Formula; Symmetry; System; Method; Remark; Result
GaAs; F-43m; 30° Shockley partial, Burgers vector 1/6⟨112⟩, line along ⟨110⟩, glide plane (111), core structure: glide set, with its core atoms paired along the line, dipole array with cores 19 Å apart; r2SCAN; not checked against measurements; "dislocation core energy per unit length (core radius rc = b), average of the As and Ga cores 0.140 eV/Å; average line energy of the As- and Ga-terminated dislocation cores, sum of core, elastic strain and fault terms 0.401 eV/Å; coefficient of ln(R/rc) in the elastic energy per unit length 0.131 eV/Å; ΔV/L, averaged over the As and Ga cores 1.7 Å³/Å"
InN; P63mc; threading edge (a-type) dislocation, Burgers vector 1/3⟨11-20⟩, line along [0001], glide plane (1-100), core structure: 5/7 ring, dipole array with cores 19 Å apart; r2SCAN; "not checked against measurements; the cell has little or no gap, so it may not be converged"; "dislocation core energy with the core cutoff radius set to b 0.715 eV/Å; dislocation line energy (core + elastic) 1.614 eV/Å"
ZnO; P63mc; threading screw (c-type) dislocation, Burgers vector [0001], line along [0001], lowest core structure found, dipole array with cores 19 Å apart; r2SCAN; "not checked against measurements; the double 6 ring is named only for its starting structure"; "dislocation core energy with the core cutoff radius set to b 1.325 eV/Å; dislocation line energy (core + elastic) 1.690 eV/Å; coefficient of ln(R/rc) in the elastic energy per unit length 0.518 eV/Å; excess volume per unit length, ΔV/L -2.3 Å³/Å"
GaN; P63mc; perfect basal screw dislocation, Burgers vector 1/3⟨11-20⟩, line along ⟨11-20⟩, core structure: shuffle set, in the middle of a six-membered ring, dipole array with cores 16 Å apart; r2SCAN; not checked against measurements; "dislocation core energy with the core cutoff radius set to b 0.797 eV/Å; dislocation line energy (core + elastic) 1.354 eV/Å; coefficient of ln(R/rc) in the elastic energy per unit length 0.536 eV/Å; excess volume per unit length, ΔV/L 0.7 Å³/Å"
BN; F-43m; perfect 60° dislocation, dislocation with b = 1/2⟨110⟩ lying along ⟨110⟩ in the (111) slip plane, lowest-lying core structure located, periodic dipole model, 12 Å between cores; r2SCAN; not checked against measurements; "dislocation core energy per unit length (core radius rc = b), average of the B and N cores 1.593 eV/Å; E_core + Eel per unit length, mean of B and N cores 3.620 eV/Å; coefficient of ln(R/rc) in the elastic energy per unit length 1.425 eV/Å; ΔV/L, averaged over the B and N cores 1.8 Å³/Å"
V; Im-3m; 1/2⟨111⟩ edge dislocation, b ∥ ⟨111⟩ with b = 1/2⟨111⟩, ξ ∥ ⟨112⟩, (110) glide plane, periodic array of dipoles with cores spaced 22 Å; PBEsol; not checked against measurements; "dislocation core energy with the core cutoff radius set to b 0.287 eV/Å; dislocation line energy (core + elastic) 0.546 eV/Å; coefficient of ln(R/rc) in the elastic energy per unit length 0.181 eV/Å; excess volume per unit length, ΔV/L -0.5 Å³/Å"
GaSb; F-43m; Lomer edge dislocation, Burgers vector 1/2⟨110⟩, line along ⟨110⟩, glide plane (001), core structure: 5/7 ring, dipole array with cores 22 Å apart; r2SCAN; "not checked against measurements; the cell has little or no gap, so it may not be converged; depends a little on where the elastic correction puts the line; the crystal between the cell's cores is strongly sheared"; dislocation core energy per unit length (core radius rc = b), average of the Ga and Sb cores 0.138 eV/Å
Cu; Fm-3m; 1/2⟨110⟩ 60° dislocation, b ∥ ⟨110⟩ with b = 1/2⟨110⟩, ξ ∥ ⟨110⟩, (111) glide plane, periodic array of dipoles with cores spaced 22 Å; PBEsol; "not checked against measurements; includes a splitting whose width the cell sets"; dislocation core energy with the core cutoff radius set to b 0.081 eV/Å
ZnTe; F-43m; 30° Shockley partial, dislocation with b = 1/6⟨112⟩ lying along ⟨110⟩ in the (111) slip plane, lowest-lying core structure located, periodic dipole model, 21 Å between cores; r2SCAN; not checked against measurements; "dislocation core energy per unit length (core radius rc = b), average of the Te and Zn cores 0.120 eV/Å; average line energy of the Te- and Zn-terminated dislocation cores, sum of core, elastic strain and fault terms 0.282 eV/Å; coefficient of ln(R/rc) in the elastic energy per unit length 0.082 eV/Å; ΔV/L, averaged over the Te and Zn cores 1.8 Å³/Å"
SiC; F-43m; Lomer edge dislocation, Burgers vector 1/2⟨110⟩, line along ⟨110⟩, glide plane (001), core structure: 5/7 ring, dipole array with cores 15 Å apart; r2SCAN; "not checked against measurements; depends a little on where the elastic correction puts the line; the crystal between the cell's cores is strongly sheared"; dislocation core energy per unit length (core radius rc = b), average of the C and Si cores 0.614 eV/Å
Ge; Fd-3m; perfect screw dislocation, Burgers vector 1/2⟨110⟩, line along ⟨110⟩, lowest core structure found, dipole array with cores 20 Å apart; r2SCAN; "not checked against measurements; the cell has little or no gap, so it may not be converged; a split core, whose energy depends on the cell; the lowest core is split in two, so its energy depends on the cell"; "dislocation core energy with the core cutoff radius set to b 0.295 eV/Å; dislocation line energy (core + elastic) 0.740 eV/Å"
CdTe; F-43m; Frank partial of interstitial type, Burgers vector b = 1/3⟨111⟩, dislocation line ∥ ⟨110⟩, stacking fault plane (111), most stable core found, periodic dipole array, core–core distance 24 Å; r2SCAN; not checked against measurements; "dislocation core energy per unit length (core radius rc = b), average of the Cd and Te cores 0.468 eV/Å; average line energy of the Cd- and Te-terminated dislocation cores, sum of core, elastic strain and fault terms 0.561 eV/Å; coefficient of ln(R/rc) in the elastic energy per unit length 0.161 eV/Å; ΔV/L, averaged over the Cd and Te cores -0.4 Å³/Å"
AlSb; F-43m; Frank partial of interstitial type, Burgers vector 1/3⟨111⟩, line along ⟨110⟩, fault plane (111), lowest core structure found, dipole array with cores 23 Å apart; r2SCAN; "not checked against measurements; a split core, whose energy depends on the cell"; "dislocation core energy per unit length (core radius rc = b), average of the Al and Sb cores 0.632 eV/Å; average line energy of the Al- and Sb-terminated dislocation cores, sum of core, elastic strain and fault terms 0.825 eV/Å"
Nb; Im-3m; 1/2⟨111⟩ edge dislocation, b ∥ ⟨111⟩ with b = 1/2⟨111⟩, ξ ∥ ⟨112⟩, (110) glide plane, periodic array of dipoles with cores spaced 25 Å; PBEsol; not checked against measurements; "dislocation core energy with the core cutoff radius set to b 0.415 eV/Å; dislocation line energy (core + elastic) 0.649 eV/Å; coefficient of ln(R/rc) in the elastic energy per unit length 0.170 eV/Å; excess volume per unit length, ΔV/L 1.6 Å³/Å"
C; Fd-3m; perfect screw dislocation, Burgers vector 1/2⟨110⟩, line along ⟨110⟩, lowest core structure found, dipole array with cores 10 Å apart; r2SCAN; "not checked against measurements; a split core, whose energy depends on the cell; the lowest structure's cores lie off even spacing, which raises its energy a little"; "dislocation core energy with the core cutoff radius set to b 1.415 eV/Å; dislocation line energy (core + elastic) 3.086 eV/Å"
W; Im-3m; 1/2⟨111⟩ screw dislocation, b = 1/2⟨111⟩, ξ ∥ ⟨111⟩, dipole configuration under periodic boundary conditions, core spacing 24 Å; PBEsol; not checked against measurements; "dislocation core energy with the core cutoff radius set to b 0.542 eV/Å; dislocation line energy (core + elastic) 1.518 eV/Å; coefficient of ln(R/rc) in the elastic energy per unit length 0.600 eV/Å; excess volume per unit length, ΔV/L 2.1 Å³/Å"